Relaxed structures from a DFT study of a regular Hf-O bond near the interface of HfO2 on GaN(0001)

They can include metastable forms and reference structures, such as a clean host or a free molecule. Learned potentials proposed many of the starting structures, and made any amorphous part.

A reaction's end (Ga75H6Hf36N75O73), relaxed in HSE06:
265
Lattice="11.4785 0 0 -0.4415 11.47 0 0.3635 -0.1144 23.3649" pbc="T T T"
N 6.719 0.428 0.081
N 8.951 2.609 0.087
N 5.775 3.392 0.085
N 2.567 3.982 0.125
N 4.889 6.394 0.13
N 10.253 7.877 0.098
N 0.998 10.258 0.118
N 0.574 1.599 0.188
N 10.976 4.728 0.153
N 1.837 7.03 0.15
N 7.001 8.643 0.215
N 4.165 9.352 0.223
N 8.008 5.644 0.276
N 9.331 10.932 0.329
N 3.668 0.985 0.373
Ga 4.369 4.579 0.73
Ga 0.554 8.434 0.707
Ga 8.822 9.082 0.725
Ga 8.485 0.852 0.786
Ga 10.732 2.918 0.822
Ga 7.548 3.795 0.781
Ga 1.259 5.267 0.805
Ga 9.835 6.114 0.827
Ga 5.841 10.085 0.849
Ga 2.798 10.603 0.774
Ga 5.393 1.636 0.869
Ga 2.246 2.206 0.907
Ga 3.552 7.614 0.9
Ga 6.632 6.866 0.951
Ga -0.335 11.395 0.985
N 4.441 4.581 2.727
N 0.511 8.398 2.711
N 8.881 9.14 2.726
N 8.466 0.767 2.753
N 5.378 1.547 2.803
N 2.267 2.263 2.84
N 10.676 3.008 2.791
N 7.573 3.821 2.755
N 1.354 5.323 2.768
N 9.776 6.107 2.782
N 3.574 7.626 2.825
N 5.824 9.982 2.801
N 2.728 10.672 2.765
N 6.663 6.862 2.853
N -0.376 11.42 2.882
Ga 6.71 0.279 3.429
Ga 3.609 0.984 3.409
Ga 8.9 2.541 3.408
Ga 5.795 3.341 3.395
Ga 2.693 4.066 3.406
Ga 11.081 4.806 3.413
Ga 8.018 5.594 3.43
Ga 4.886 6.341 3.432
Ga 1.793 7.11 3.404
Ga 10.222 7.9 3.384
Ga 7.13 8.671 3.413
Ga 4.056 9.423 3.407
Ga 0.978 10.145 3.426
Ga 9.308 10.917 3.411
Ga 0.5 1.752 3.464
N 6.698 0.242 5.371
N 3.599 0.993 5.361
N 0.491 1.763 5.403
N 8.896 2.531 5.372
N 5.801 3.314 5.351
N 2.701 4.07 5.365
N 11.088 4.821 5.377
N 8.009 5.598 5.381
N 4.907 6.359 5.377
N 1.809 7.115 5.368
N 10.212 7.891 5.356
N 7.129 8.653 5.37
N 4.044 9.407 5.363
N 0.947 10.162 5.38
N 9.321 10.929 5.366
Ga 8.46 0.741 6.01
Ga 5.369 1.516 5.969
Ga 2.269 2.274 5.977
Ga 10.655 3.046 6.032
Ga 7.572 3.81 5.993
Ga 4.471 4.577 5.99
Ga 1.372 5.335 6.011
Ga 9.778 6.11 6.009
Ga 6.675 6.876 6.007
Ga 3.578 7.631 6.002
Ga 0.489 8.385 6.018
Ga 8.887 9.155 6.025
Ga 5.805 9.923 6
Ga 2.717 10.674 5.992
Ga 11.088 11.439 5.999
N 5.376 1.496 7.911
N 2.266 2.276 7.92
N 7.582 3.805 7.945
N 4.482 4.576 7.932
N 5.795 9.911 7.949
N 2.707 10.671 7.937
N 11.526 -0.014 7.954
N 8.46 0.726 7.961
N 10.662 3.05 8.005
N 1.374 5.335 7.979
N 9.774 6.108 7.972
N 6.669 6.879 7.967
N 3.573 7.628 7.965
N 0.479 8.384 7.977
N 8.884 9.161 7.986
Ga 3.599 0.998 8.511
Ga 5.803 3.282 8.523
Ga 2.723 4.05 8.544
Ga 6.688 0.213 8.576
Ga 0.521 1.754 8.595
Ga 8.884 2.504 8.578
Ga 11.086 4.849 8.639
Ga 8 5.604 8.576
Ga 4.901 6.358 8.597
Ga 1.812 7.123 8.606
Ga 10.188 7.886 8.646
Ga 7.117 8.663 8.64
Ga 4.037 9.412 8.597
Ga 0.931 10.183 8.563
Ga 9.341 10.934 8.646
N 3.605 1.001 10.426
N 6.692 0.194 10.523
N 8.882 2.478 10.544
N 5.814 3.261 10.45
N 2.762 4.036 10.482
N 7.981 5.602 10.52
N 0.92 10.196 10.498
N 0.549 1.767 10.572
N 4.874 6.354 10.565
N 1.79 7.117 10.59
N 10.178 7.887 10.604
N 7.102 8.676 10.595
N 4.02 9.419 10.556
N 9.356 10.947 10.616
N 11.094 4.856 10.653
Ga 7.556 3.798 11.033
Ga 5.363 1.484 11.071
Ga 2.356 2.267 11.119
Ga 10.654 3.028 11.074
Ga 4.525 4.527 11.124
Ga 1.461 5.277 11.126
Ga 0.459 8.447 11.12
Ga 2.691 10.719 11.079
Ga 8.418 0.679 11.189
Ga 6.664 6.889 11.15
Ga 3.558 7.655 11.192
Ga 11.565 -0.021 11.254
Ga 9.695 6.129 11.305
Ga 8.866 9.163 11.342
Ga 5.76 9.94 11.284
O 5.22 1.216 12.848
O 10.565 2.78 12.928
O 7.624 3.778 12.882
O 2.057 5.261 12.938
H 8.84 9.269 12.897
O 2.467 11.004 12.865
O 2.481 2.387 13.012
O 4.819 4.212 12.951
O 6.417 6.86 12.997
O 0.627 8.611 12.995
O 0.31 0.071 13.127
O 8.222 0.648 13.139
O 9.291 6.278 13.085
O 3.393 7.846 13.079
O 5.652 9.895 13.146
H 6.029 2.257 13.835
Hf 8.813 2.481 13.938
Hf 1.53 7.03 13.896
Hf 0.679 1.922 13.979
Hf 6.451 5.088 14.117
Hf 3.869 0.808 14.172
Hf 5.143 8.017 14.183
Hf 3.332 4.334 14.325
Hf 1.215 10.178 14.334
H 6.36 2.621 14.418
O 4.71 6.014 14.621
O 11.445 5.964 14.693
Hf 6.911 11.021 14.695
Hf 9.438 6.181 15.02
O 6.839 8.967 14.981
O 1.869 0.799 15.139
O 8.918 4.11 15.081
O 1.487 3.404 15.191
O 3.077 10.456 15.173
O 10.49 1.831 15.357
O 3.97 2.536 15.441
O 2.421 5.902 15.422
O 5.596 0.408 15.508
O 1.456 8.273 15.474
O 7.443 6.333 15.592
O 7.903 1.717 15.707
O -0.139 10.151 15.815
O 6.04 4.151 15.875
O 8.585 10.675 15.872
O 4.292 8.383 16.1
O 9.707 7.921 16.247
Hf 0.697 4.928 16.333
Hf 10.74 0.176 16.681
Hf 6.048 2.239 16.715
Hf 7.854 8.805 16.668
Hf 4.213 10.398 16.841
Hf 9.332 3.097 16.932
O 9.992 5.243 16.863
Hf 2.537 2.218 17.04
Hf 2.988 7.118 17.002
O 6.266 10.195 17.086
Hf 0.016 8.577 17.194
O 4.645 5.881 17.34
O 2.439 4.337 17.36
Hf 6.678 5.473 17.45
O 0.744 6.581 17.498
O 0.869 1.194 17.558
O 11.389 3.574 17.6
O 3.566 0.515 17.702
O 7.537 3.461 17.658
O 6.879 7.521 17.93
O 2.062 8.884 17.869
O 9.828 1.412 18.063
O 4.436 2.825 18.107
O 10.644 10.198 18.195
O 6.117 0.912 18.34
O 8.203 9.567 18.668
Hf 3.823 4.731 18.813
O 8.422 5.834 18.821
O 4.448 9.811 18.815
Hf 10.386 5.632 18.852
O 3.058 6.711 19.085
O 10.505 7.654 19.119
Hf 6.388 10.564 19.147
Hf 11.541 2.262 19.194
O 2.146 2.742 19.339
O 5.858 4.859 19.27
Hf 4.335 1.158 19.615
O 10.079 3.73 19.632
Hf 7.889 7.6 19.741
Hf 2.872 8.915 19.713
Hf 9.661 10.483 19.945
O 11.424 0.562 20.316
O 8.364 0.163 20.421
O 2.364 10.705 20.356
O 6.441 8.936 20.459
O 5.723 0.058 20.719
O 5.556 2.502 20.699
O 1.364 5.121 20.792
O 1.374 7.904 20.866
O 3.904 4.695 20.968
O 9.056 8.739 20.983
O 10.066 5.905 21.066
O 4.013 7.92 21.129
Hf 6.156 4.403 21.174
O 6.883 6.466 21.197
O 11.168 9.866 21.246
O 2.96 1.477 21.332
O 11.67 2.854 21.288
O 7.935 3.411 21.279
Hf 10.859 7.831 21.291
Hf 2.137 3.341 21.45
Hf 2.648 6.439 21.444
Hf 7.1 1.329 21.487
Hf 1.46 -0.067 21.611
Hf 9.997 3.932 21.668
Hf 5.777 8.034 22.082
H 3.971 0.978 22.721
H 8.269 5.767 22.652
H 9.802 10.816 22.686

A reaction's end (Ga75H6Hf36N75O73), relaxed in HSE06:
265
Lattice="11.4785 0 0 -0.4415 11.47 0 0.3635 -0.1144 23.3649" pbc="T T T"
N 6.72 0.427 0.074
N 8.947 2.607 0.088
N 5.771 3.397 0.087
N 2.566 3.98 0.132
N 4.894 6.388 0.126
N 1.841 7.032 0.148
N 10.257 7.879 0.1
N 1.002 10.258 0.122
N 0.578 1.602 0.185
N 10.972 4.731 0.158
N 7.004 8.642 0.217
N 4.169 9.352 0.221
N 8.01 5.645 0.276
N 9.333 10.932 0.33
N 3.666 0.986 0.36
Ga 4.363 4.581 0.736
Ga 0.56 8.433 0.706
Ga 8.825 9.082 0.724
Ga 8.486 0.85 0.785
Ga 10.73 2.917 0.816
Ga 7.549 3.795 0.78
Ga 1.258 5.272 0.801
Ga 9.835 6.119 0.829
Ga 5.843 10.083 0.848
Ga 2.801 10.602 0.772
Ga 5.392 1.635 0.86
Ga 2.248 2.207 0.908
Ga 6.631 6.866 0.949
Ga 3.554 7.612 0.892
Ga -0.332 11.396 0.98
N 4.439 4.579 2.731
N 0.512 8.396 2.713
N 8.881 9.138 2.727
N 8.464 0.763 2.753
N 5.377 1.544 2.797
N 2.267 2.259 2.842
N 10.675 3.005 2.789
N 7.571 3.819 2.756
N 1.353 5.322 2.766
N 9.774 6.107 2.784
N 3.575 7.624 2.821
N 5.824 9.979 2.801
N 2.729 10.671 2.766
N 6.662 6.86 2.853
N -0.377 11.418 2.88
Ga 6.708 0.276 3.427
Ga 3.609 0.981 3.41
Ga 8.899 2.537 3.404
Ga 5.793 3.337 3.393
Ga 2.689 4.064 3.405
Ga 11.081 4.804 3.408
Ga 8.017 5.593 3.428
Ga 4.885 6.34 3.43
Ga 1.794 7.108 3.402
Ga 10.223 7.9 3.385
Ga 7.13 8.669 3.412
Ga 4.056 9.419 3.406
Ga 0.977 10.143 3.424
Ga 9.308 10.914 3.409
Ga 0.499 1.748 3.462
N 6.694 0.236 5.373
N 3.596 0.988 5.365
N 0.489 1.758 5.402
N 8.893 2.524 5.37
N 5.798 3.308 5.352
N 2.697 4.065 5.365
N 11.086 4.816 5.373
N 8.008 5.596 5.38
N 4.904 6.355 5.376
N 1.808 7.111 5.37
N 10.21 7.889 5.358
N 7.127 8.649 5.37
N 4.043 9.401 5.366
N 0.945 10.159 5.382
N 9.319 10.923 5.367
Ga 8.456 0.734 6.006
Ga 5.367 1.509 5.97
Ga 2.264 2.269 5.977
Ga 10.652 3.042 6.026
Ga 7.571 3.805 5.985
Ga 4.466 4.575 5.984
Ga 1.368 5.33 6.011
Ga 9.778 6.106 6.004
Ga 6.671 6.872 6.005
Ga 3.576 7.625 6.004
Ga 0.488 8.381 6.017
Ga 8.883 9.15 6.029
Ga 5.803 9.915 6.004
Ga 2.715 10.668 5.991
Ga 11.084 11.435 6
N 5.372 1.487 7.919
N 2.257 2.269 7.925
N 7.581 3.8 7.936
N 4.474 4.574 7.927
N 2.705 10.661 7.939
N 11.518 -0.019 7.959
N 8.452 0.712 7.958
N 10.656 3.044 7.997
N 1.369 5.327 7.983
N 9.778 6.103 7.965
N 6.662 6.873 7.966
N 3.572 7.618 7.971
N 0.478 8.38 7.978
N 8.875 9.153 7.993
N 5.793 9.898 7.959
Ga 3.586 0.99 8.504
Ga 5.8 3.287 8.502
Ga 2.72 4.044 8.547
Ga 6.687 0.198 8.575
Ga 0.508 1.752 8.601
Ga 8.881 2.492 8.565
Ga 11.08 4.837 8.643
Ga 8.003 5.605 8.562
Ga 4.9 6.348 8.606
Ga 1.81 7.115 8.607
Ga 10.186 7.88 8.643
Ga 4.034 9.4 8.603
Ga 0.925 10.18 8.561
Ga 7.112 8.646 8.658
Ga 9.333 10.927 8.653
N 3.593 0.991 10.428
N 5.81 3.264 10.428
N 6.677 0.174 10.541
N 8.868 2.455 10.519
N 2.761 4.027 10.487
N 7.994 5.604 10.494
N 0.914 10.197 10.498
N 0.529 1.767 10.58
N 4.876 6.337 10.58
N 1.788 7.109 10.591
N 10.178 7.885 10.598
N 7.095 8.648 10.621
N 4.015 9.403 10.564
N 9.341 10.94 10.627
N 11.088 4.838 10.659
Ga 5.358 1.477 10.978
Ga 7.567 3.801 10.986
Ga 2.334 2.262 11.125
Ga 10.617 3.016 11.107
Ga 4.524 4.517 11.137
Ga 1.453 5.267 11.125
Ga 0.457 8.443 11.109
Ga 2.684 10.702 11.075
Ga 8.407 0.675 11.212
Ga 6.675 6.846 11.193
Ga 3.557 7.636 11.204
Ga 11.553 -0.023 11.253
Ga 9.699 6.123 11.3
Ga 5.756 9.908 11.306
Ga 8.865 9.149 11.351
O 5.208 1.539 12.844
O 7.655 3.813 12.803
O 10.457 2.74 12.948
O 2.057 5.269 12.934
H 8.851 9.266 12.905
O 2.533 11.021 12.867
O 2.433 2.395 13.008
H 5.22 2.523 13.002
O 4.822 4.084 12.977
O 6.43 6.714 13.025
O 0.644 8.633 12.978
O 0.324 0.074 13.126
O 9.326 6.316 13.076
O 3.417 7.81 13.092
O 8.157 0.62 13.163
O 5.633 9.919 13.171
Hf 1.51 7.039 13.896
Hf 0.61 1.948 13.977
Hf 8.635 2.464 13.994
Hf 3.818 0.804 14.228
Hf 6.481 4.889 14.228
Hf 5.172 7.886 14.198
Hf 3.287 4.336 14.342
Hf 1.191 10.189 14.329
H 6.562 2.782 14.511
O 4.702 5.917 14.621
O 11.43 5.96 14.684
Hf 6.893 10.931 14.72
O 6.87 8.883 14.939
Hf 9.412 6.181 15.009
O 1.885 0.834 15.11
O 8.747 4.141 15.089
O 1.458 3.422 15.172
O 3.031 10.477 15.207
O 5.579 0.408 15.433
O 10.478 1.863 15.385
O 3.961 2.546 15.425
O 2.406 5.939 15.419
O 1.408 8.296 15.461
O 7.427 6.344 15.648
O 7.985 1.637 15.845
O -0.131 10.2 15.819
O 8.607 10.605 15.86
O 5.913 4.236 16.067
O 4.277 8.374 16.069
O 9.722 7.909 16.243
Hf 0.69 4.941 16.329
Hf 6.11 2.285 16.6
Hf 10.689 0.181 16.691
Hf 7.854 8.746 16.654
O 9.999 5.224 16.826
Hf 4.217 10.405 16.834
Hf 9.333 3.097 16.952
Hf 2.985 7.116 17.026
O 6.282 10.19 16.994
Hf 2.535 2.22 17.059
Hf 0.02 8.596 17.186
O 2.473 4.354 17.311
O 4.635 5.974 17.423
O 0.856 1.217 17.545
Hf 6.678 5.506 17.522
O 0.727 6.587 17.503
O 11.404 3.608 17.625
O 3.537 0.498 17.704
O 7.554 3.474 17.667
O 2.068 8.879 17.87
O 6.86 7.557 17.982
O 9.835 1.425 18.099
O 4.417 2.806 18.127
O 10.654 10.211 18.192
O 6.087 0.871 18.264
O 8.217 9.578 18.648
Hf 3.821 4.715 18.815
Hf 10.401 5.644 18.834
O 8.438 5.864 18.801
O 4.478 9.773 18.781
O 2.996 6.685 19.131
O 10.506 7.67 19.122
Hf 6.405 10.564 19.105
Hf 11.538 2.279 19.201
O 2.109 2.82 19.333
O 5.847 4.845 19.3
Hf 4.378 1.166 19.578
O 10.075 3.756 19.631
Hf 2.888 8.912 19.716
Hf 7.917 7.619 19.761
Hf 9.677 10.498 19.943
O 11.461 0.562 20.305
O 8.384 0.176 20.4
O 2.398 10.691 20.373
O 6.466 8.963 20.468
O 5.76 0.058 20.677
O 5.584 2.498 20.701
O 1.309 5.137 20.863
O 1.381 7.931 20.877
O 3.873 4.68 20.967
O 9.07 8.768 20.993
O 10.045 5.931 21.054
O 4.028 7.92 21.122
Hf 6.155 4.399 21.207
O 6.892 6.473 21.193
O 2.957 1.492 21.294
O 11.648 2.848 21.294
O 7.94 3.428 21.289
Hf 10.871 7.842 21.292
O 11.177 9.878 21.251
Hf 2.641 6.437 21.425
Hf 7.123 1.325 21.478
Hf 2.121 3.344 21.456
Hf 1.482 -0.067 21.604
Hf 10 3.958 21.666
Hf 5.785 8.042 22.071
H 3.97 0.981 22.709
H 8.271 5.772 22.652
H 9.807 10.812 22.687
